First-principles data

Al$_{4}$Co$_{2}$Sc$_{3}$ (space group P$\bar{6}$), spin-paired calculation
functional: LDA
remark: doubtful: it includes the strain energy of another functional's geometry
total energy with respect to the ferromagnetically initialised solution: -14.21 meV per Co atom

CoF$_{6}$Sn (space group I4/m), (110)-layered antiferromagnetic order
functional: r²SCAN
remark: doubtful: the cells may differ in a second way, such as a distortion that only some of them made, so their differences needn't come from the stated change
total energy with respect to the ferromagnetically initialised solution: -482.0 meV per Co atom